Calculated properties

With DFT-HSE06, we obtain for ordered Cs0.5Li0.5F (C2/c) a calculated smallest direct gap of 8.76 eV and a bandgap calculated with spin–orbit coupling (SOC) of 8.70 eV. Calculations on BeCu2GeS4 (I-42m) with r2SCANh yield a calculated smallest direct gap of 1.54 eV, a bandgap calculated with spin–orbit coupling (SOC) of 1.43 eV, a D_calc of 4.08 g/cc and a decomposition energy (negative if stable) of 17 meV atom⁻¹.